{"compound": "GaCuLaCa", "space_group": "F-43m, No. 216", "method": "r²SCAN", "DOS within ~0.2 eV of EF [states/eV per atom]": 0.638, "average band velocity magnitude at EF [10⁵ m/s]": 4.562, "intraband plasma frequency ωp (isotropic average) [eV]": 4.395, "direction-averaged ρλ [10⁻¹⁶ Ω m²]": 13.77}
{"compound": "B2 VRu", "space_group": "Pm-3m", "system": "-3% biaxial strain in the (111) plane", "method": "rSCAN", "DOS within ~0.2 eV of EF [states/eV per atom]": 1.496, "average band velocity magnitude at EF [10⁵ m/s]": 3.269, "strain energy Es [meV per atom]": 32.24, "average in-plane normal stress (+ tensile, − compressive) [GPa]": -13.35}
{"compound": "MoAl5", "space_group": "Amm2", "method": "r²SCAN", "DOS within ~0.2 eV of EF [states/eV per atom]": 0.422, "intraband plasma frequency ωp (isotropic average) [eV]": 5.760, "direction-averaged ρλ [10⁻¹⁶ Ω m²]": 11.56}
{"compound": "In2Cu2Zn2TiZr", "space_group": "P-4m2, No. 115", "method": "LDA", "DOS within ~0.2 eV of EF [states/eV per atom]": 0.472}
{"compound": "VZr3P4", "space_group": "P3m1, No. 156", "method": "GGA-PBEsol", "DOS within ~0.2 eV of EF [states/eV per atom]": 0.597, "VRH shear modulus G [GPa]": 88.83, "E_VRH [GPa]": 223.1, "stiffness matrix element C11 [GPa]": 230.0, "stiffness matrix element C12 [GPa]": 104.7, "stiffness matrix element C13 [GPa]": 109.1}
{"compound": "W5Mo4", "space_group": "I4/mmm", "system": "-3% biaxial strain in the (100) plane", "method": "HSE", "DOS within ~0.2 eV of EF [states/eV per atom]": 0.390, "strain energy Es [meV per atom]": 59.11, "average in-plane normal stress (+ tensile, − compressive) [GPa]": -20.57}
{"compound": "AlCuTa", "space_group": "Imma, No. 74", "method": "BEEF-vdW", "DOS within ~0.2 eV of EF [states/eV per atom]": 0.550}
{"compound": "ZrGe", "space_group": "Cm, No. 8", "system": "at 3 GPa", "method": "HSE", "DOS within ~0.2 eV of EF [states/eV per atom]": 0.387}